Calculations on the scandium aluminum indium nitride ScAl2InN4 (#47) with DFT (LDA) (remark: doubtful: the cell and its end members may not have kept one structure) yield an excess enthalpy over a mechanical mixture of Pmmm Sc3InN4 and Pmmm Al3InN4 of 119.6 meV/atom.